orthorhombic AlRh2Sc in Immm, No. 71
functional: HSE06
volume per atom: 15 A^3/atom